Within DFT (r2SCAN), an O atom (bonded to 1 In and 2 Ga; 2.37 Å from the defect) at interstitial H (charge -1; as a hydroxyl; nearest metals Zn at 2.1 Å, Ga at 2.3 Å, Ga at 2.5 Å, In at 2.9 Å and In at 3.2 Å) in InGaZnO₄ quenched into the amorphous state at 270 K ps⁻¹ (remark: not checked against measurements; a learned potential made the glass; metals trap two of the electrons, and in HSE06 such forms are almost never as stable as charge +1; includes a lasting rearrangement of the glass; without the cell's charged background, about 0.2 eV higher per unit of positive charge; with the core hole its sign may differ) is found to have an initial-state O 1s binding-energy shift (relative to its element's mean in the defect-free film) of -0.18 eV and an initial-state O 1s binding-energy shift (relative to the same atom without the defect) of -0.46 eV.